Calculated properties

When the initial uptake of tricarbonyl(trimethylenemethane)ruthenium after the inhibitor trimethoxy(propyl)silane (100 Pa; a full layer wherever it stays) on bare Ru(0001) versus hydroxylated monoclinic ZrO2(-111), with 4.5 bridging OH per nm² (precursor at 10 Pa) is calculated with transition-state theory on optB88-vdW//r2SCAN+rVV10 (no better than guessing on published processes) (remark: r2SCAN+rVV10 missed its lab check on sticking probabilities; first steps on ideal surfaces, not a film's selectivity; this approach missed its lab check on selectivity; uptake on Ru(0001) may be too high; uptake on ZrO2 may be too low), the log10 of the Ru(0001)/ZrO2 uptake rate ratio at 150 °C is 33.6, the log10 of the Ru(0001)/ZrO2 uptake rate ratio at 250 °C is 27.1 and the log10 of the Ru(0001)/ZrO2 uptake rate ratio at 350 °C is 22.6.